Calculated properties

| compound | symmetry | system | method | remark | result |
|---|---|---|---|---|---|
| CuAl2 (copper dialuminide) | I4/mcm, #140 | vacancy-assisted Fe migration, on Al's site, paired with a vacancy of Al, rich limits set by the pure elements or spontaneous vacancies, ignoring other compounds | PBEsol on r2SCAN geometries | the same calculation in r2SCAN missed its lab check; an upper bound; a lower path may be missing; diffusion in real samples may be far faster | Cu-rich activation energy for diffusion via equilibrium vacancies 2.02 eV; Al-rich activation energy for diffusion via equilibrium vacancies 2.28 eV |
| NH3(ad) + F(ad) → NH2(ad) + HF(ad) on PtSi(011) (Si termination, b < a < c) | - | - | optB88-vdW//rev-vdW-DF2 | the same calculation in rev-vdW-DF2 missed its lab check; the saddle is mainly another motion than the bond's breaking; the top lies below the separated reactants or products | E_act vs. separately adsorbed reactants 1.42 eV |
| gas-phase dissociation Mo(NtBu)2Me2⁻ → Mo(NtBu)2Me + CH3⁻ | - | - | ωB97M-V//ωB97X-D3(BJ) | not checked against measurements | dissociation energy at 0 K 3.85 eV |
| Si self-diffusion along the Σ5 (210)[001] symmetric tilt grain boundary in diamond-cubic Si | - | charge 0 | GGA-PBEsol | not checked against measurements | vacancy formation energy Ev^f (Si) 1.91 eV; Si self-interstitial formation energy 2.09 eV |
| bare Mo(110) | - | surface Mo atom (bonded to 10 Mo, and to 2 Si of the adsorbate; 0.1 Å above the adsorbate-free surface's top heavy atom) beside intact adsorbed Si2H6, coverage 0.89 per nm² | r2SCAN ΔSCF on r2SCAN+rVV10 geometries | its lab check passed, but had no case like this; partly dissociated, with a bond stretched by over 18%; at best metastable, as a reacted form is lower | Mo 3d5/2 core-electron binding energy (CEBE) from EF on a scale anchored to one measured line 227.67 eV; Mo 3d5/2 chemical shift referenced to the substrate's own Mo 3d5/2 line -0.22 eV; Mo 3d5/2 BE shift from the substrate line (initial-state part only) -0.16 eV; Mo 3d5/2 final-state shift vs. the substrate line -0.06 eV |
| HfO2 (hafnium(IV) oxide) | Pca21, #29 | Ti–F defect pair (TiHf–FO), in its lowest form at each charge | HSE | the supercell may bias an open shell's anisotropy; not checked against measurements | change in defect formation energy at -1.5% volumetric strain under hydrostatic deformation, charge state 0 -27 meV; change in defect formation energy at +1.5% volumetric strain under hydrostatic deformation, charge state 0 14 meV; change in defect formation energy at -2% biaxial strain in the (001) plane for charge state 0 -108 meV; change in defect formation energy at +2% biaxial strain in the (001) plane for charge state 0 8 meV; ΔEf (q = 0) at -1% strain under uniaxial stress along [100] -15 meV; ΔEf (q = 0) at +1% strain under uniaxial stress along [100] 7 meV |
| reaction Ti(N(CH3)2)3Cp(g) + 8 Al(CH3)2Cl(g) + 9/2 H2(g) → Al3Ti(s) + AlCp(g) + 4 Al(CH3)Cl2(g) + 3 CH3NCH2(g) + 12 CH4(g) | - | - | CCSD(T) with measured sublimation enthalpies and rev-vdW-DF2's formation energy of the solid | - | reaction enthalpy ΔH at T = 298 K -1.65 eV |
| Si–Sn bond cleavage in SiH3-SnH3 (a cluster model of SiGeSn) by HF2⁻ in aqueous solution | - | 3 further explicit waters, etchant at 1 mol/L, associative path | r2SCAN-D4/SMD//B3LYP-D4 | this method missed its lab check; no saddle was found, so a constrained structure stands in for it | G(TS2) − G(separated reactants) for the Si–Sn bond-breaking step at 25 °C 45.0 kJ/mol |
| the gas-phase dissociation In(PH3) → In + PH3 | - | - | CCSD(T)//ωB97X-D3(BJ) | not checked against measurements | dissociation energy at 0 K 0.03 eV |
| amorphous Ga-Zn oxide (Ga:Zn = 5:1) | - | O atom (bonded to 2 Ga; 3.14 Å from the defect) at an O vacancy (charge 0; the missing O was bonded to 3 Ga; nearest metals Ga at 1.5 Å, Ga at 1.6 Å, Ga at 2.2 Å, Ga at 3.4 Å and Ga at 3.7 Å) | HSE06 on r2SCAN geometries | such values missed their lab check; a learned potential made the glass; the sign means little, as η is near 1 | oxygen-17 quadrupolar coupling C_Q -5.38 MHz |
| amorphous oxide of In and Zn in the atomic ratio 1:3 | - | O atom (bonded to 3 In; to 4 In without the defect; 2.78 Å from the defect) at an O vacancy holding one H (charge +1; as H on metal; the missing O was bonded to 2 In and 2 Zn; nearest metals Zn at 1.8 Å, Zn at 2.3 Å, In at 2.5 Å, In at 2.6 Å and Zn at 2.8 Å) | HSE06 on r2SCAN geometries | such values missed their lab check; a learned potential made the glass | oxygen-17 quadrupolar coupling C_Q 4.50 MHz |
| amorphous mixed oxide of indium, gallium and zinc in the atomic proportions 1:2:1 | - | O atom (bonded to 1 In, 1 Ga and 1 Zn; 3.55 Å from the defect) at an O vacancy holding one H (charge -1; as H on metal; the missing O was bonded to 1 In, 2 Ga and 1 Zn; nearest metals Ga at 1.6 Å, In at 1.8 Å, Ga at 2.1 Å, Zn at 2.6 Å and Zn at 3.6 Å) | HSE06 on r2SCAN geometries | such values missed their lab check; a learned potential made the glass; metals trap two of the electrons, and in HSE06 such forms are almost never as stable as charge +1; the sign means little, as η is near 1 | oxygen-17 quadrupolar coupling C_Q -4.37 MHz |
| a-Si3N4 with 4.3 NH2/nm² and 4.3 NH/nm² | - | H2O adsorbed on a full inhibitor layer of pivalic acid (bound by tBuCOOH + NH2* → C5H9O2* + NH3; 3.4 per nm²), 1.16 nm² cell | transition-state theory on ωB97M-V//r2SCAN+rVV10 | r2SCAN+rVV10 missed its lab check on layers' densities and losses; one patch of a glass that a learned potential made; the slab has a lower form | log10 k_des (k_des in s⁻¹) for desorption of the intact molecule at 150 °C 12.5 |
| TiSi (titanium monosilicide) | Pnma, #62 | (1 1 1) slab, outer planes as cut: Ti/Si/Ti/Si at depths of 0.0/0.3/0.4/1.0 Å, axes: 6.5 × 3.6 × 5.0 Å | rev-vdW-DF2 | not checked against measurements | electron work function 4.0 eV |
| one Ga atom on free-standing pristine monolayer 1T-HfSe2 | - | where it lands | r2SCAN+rVV10 | - | electrons lost by Ga according to Bader charge analysis 0.64 e; shortest Ga-Se distance 2.76 Å |
| rhombohedral germanium(II) telluride | - | Cl atom occupying a Te lattice site (ClTe), with the pure elements as reservoirs | r2SCAN+rVV10 with HSE06 band edges | not checked against measurements | formation energy (EF = Eg/2) -0.24 eV; q minimizing the formation energy E_f(q) at EF = Eg/2 above the VBM 1 e |
| gas-phase DEA channel GeCl3(O2CH) + e⁻ → GeCl3⁻ + O2CH | - | - | B2GP-PLYP-D3(BJ)//ωB97X-D3(BJ) | not checked against measurements | minimum energy thermochemically required for the reaction at 0 K 0.19 eV |
| the Al vacancy on Al-terminated P21/m AuAl(001) | - | ideal cut, lowest-energy termination, cell with β = 92° | r²SCAN | not checked against measurements; its lowest form is 2 × Al vacancy plus Al on Au's site plus Au on Al's site plus Al adatom; a lower form of the defect may exist; may depend on the cell's size; this ideal face wouldn't be stable in equilibrium | hTST prefactor for jumps in the [010] direction 47 THz; ν_imag at the saddle point (magnitude), along [010] 1.5 THz |
| reaction Ti(N(CH3)2)2(NH2)Cl2* → Ti(N(CH3)2)2(HCl)(NH)Cl* on N/Ti-terminated TiN(100) | - | - | harmonic transition-state theory on optB88-vdW//rev-vdW-DF2 | the same calculation in rev-vdW-DF2 missed its lab check on barriers; only an estimate, as no saddle converged | log10 k_fwd (s⁻¹) at 200 °C -0.7; log10 k_fwd (s⁻¹) at 300 °C 1.9; log10 k_fwd (s⁻¹) at 400 °C 3.7; log₁₀ of the backward rate constant kb (s⁻¹) at 300 °C 12.4 |
| NH3 adsorbed on bare 4H-SiC(11-20) | - | coverage 0.93 per nm², intact | rev-vdW-DF2//r2SCAN+rVV10 | the same calculation in r2SCAN+rVV10 missed its lab check | E_slab+ads − E_slab − E_ads,free -2.21 eV |
| amorphous oxide of In and Zn in the atomic ratio 1:1 | - | O atom (bonded to 3 In; 2.67 Å from the defect) at an O vacancy (charge +2; the missing O was bonded to 4 In; nearest metals In at 2.1 Å, In at 2.3 Å, In at 2.6 Å, In at 2.7 Å and Zn at 3.0 Å) | LAK on r2SCAN geometries | such values missed their lab check; a learned potential made the glass; includes a lasting rearrangement of the glass | oxygen-17 quadrupolar coupling C_Q 4.17 MHz |
| gas-phase protolysis Rh(cod)Cp + HCl → Rh(cod)Cl + CpH | - | cod: 1,5-cyclooctadiene | transition-state theory with Eckart tunneling on ωB97M-V//ωB97X-D3(BJ) | this method missed its lab check on rates | decadic logarithm of the fraction of reactive collisions in the infinite-pressure limit at 100 °C -16.4; decadic logarithm of the fraction of reactive collisions in the infinite-pressure limit at 200 °C -13.9; decadic logarithm of the fraction of reactive collisions in the infinite-pressure limit at 300 °C -12.3; decadic logarithm of the fraction of reactive collisions in the infinite-pressure limit at 400 °C -11.1 |
| the reaction CF2C(O)CHC(CF2)O* → CF2C(O)CHC(CF)O* + F* on Cu(111) | - | - | optB88-vdW//rev-vdW-DF2 | not checked against measurements | reaction energy for separately adsorbed reactants and products 0.33 eV |
| OH-terminated amorphous SiO2 (4.1 OH nm⁻²) | - | reaction W(CO)6 → W(CO)5* + CO at a full inhibitor layer of (dimethylamino)trimethylsilane (bound by SiMe3(NMe2) + H* → SiC3H9* + C2H7N; 2.8 per nm²), less one molecule per cell,, 1.45 nm² cell, gas at 10 Pa | transition-state theory on optB88-vdW//r2SCAN+rVV10 | not checked against measurements; one patch of a glass that a learned potential made; the slab has a lower form; with estimated vibrations | log10 of the net rate per site in s⁻¹ at 150 °C, ignoring competing reactions -11.0; log10 of the net rate per site in s⁻¹ at 250 °C, ignoring competing reactions -9.0; log10 of the net rate per site in s⁻¹ at 350 °C, ignoring competing reactions -7.7 |
| an interstitial O2 molecule in amorphous In-Ga-Zn oxide (In:Ga:Zn = 1:3:2) | - | at a site beside a void where it rests at charge 0 as a triplet O2 molecule, with O bonded to no metal, and O bonded to no metal, Fermi level at the conduction band minimum, against O2 gas | HSE06 (relaxed in HSE06) | a learned potential made the glass; not checked against measurements, and a related check on crystals missed; without dispersion; one site in one model | E_f (q = 0) 0.79 eV; E_f (q = -1) 0.31 eV; E_f (q = -2) -0.19 eV |
| Si-terminated TaSi2(10-12) slab with one O atom substituted for Si in its uppermost atomic plane | - | O relaxes off the site | RPBE on rescaled rev-vdW-DF2 geometries | the same calculation in rev-vdW-DF2 missed its lab check on pure metals | E_sub (O from H2O(g) − H2(g), Si to Si(s)) -0.16 eV; segregation energy ΔE_seg referenced to a like site 4.2 Å beneath the surface (negative values favour this site) -3.20 eV |
| Hf_Al in IrAl(110) (Al/Ir-terminated, site depth 4.4 Å) | - | - | BEEF-vdW on rescaled rev-vdW-DF2 geometries | the same calculation in rev-vdW-DF2 missed its lab check on pure metals | reaction energy ΔE for host + Hf(s) → Hf-substituted host + Al(s) 0.32 eV |
| Sn-doped GaAs (F-43m, 3.4×10²⁰ cm⁻³, 1.56% of Ga sites substituted) | - | periodic array of neutral dopants, at the undoped r2SCAN lattice, site symmetry -43m | r²SCAN | not checked against measurements | average bond length around Sn 2.604 Å; deviation of the tin position from the ideal site 0.00 Å; average nearest-neighbor distance of the replaced atom in the undoped crystal 2.454 Å |
| In in place of one Si atom in the top plane of the Si-terminated Mo3Si(110) surface | - | - | RPBE on rescaled rev-vdW-DF2 geometries | the same calculation in rev-vdW-DF2 missed its lab check on pure metals | formation energy of substitutional In at the Si site relative to InH3(g) − 3/2 H2(g) and Si(s) -0.89 eV; segregation energy ΔE_seg referenced to a like site 3.2 Å beneath the surface (negative values favour this site) -1.37 eV |
| hydroxylated (0001) surface of wurtzite ZnO with 5.6 bridging OH groups per nm² | - | F atom (bonded to Zn of the surface; accepting 2 H bonds from O) of reacted HF (split into F (on Zn) and H (on O)), coverage 0.92 per nm² | r2SCAN on r2SCAN+rVV10 geometries | the slab has an unscreened polarization field; other products may be lower | net Bader charge of the fluorine atom in the ground state -0.79 e; Bader charge on F in the core-hole state, including the charge of the hole -0.02 e; Bader electrons gained by the adsorbate upon core-hole creation (overestimates the charge transfer) 0.23 |
| elementary step CoH(PF3)4* → CoH(PF3)3* + PF3* on CoSi(100) with mixed Co/Si termination | - | - | RPBE//rev-vdW-DF2 | only an estimate, as no saddle converged; the reactant is unbound in this method, so this means little | barrier height from the adsorbed reactant to the transition state 1.00 eV |
| amorphous GeSe2 with one added Co atom | - | charge -1, mean over cells' lowest sites | r²SCAN | this method missed its lab check; a learned potential made the glass; the guest binds to a flaw of the glass in some cells; charge or spin leaves the guest in some cells | shortest interatomic distance from Co 2.28 Å |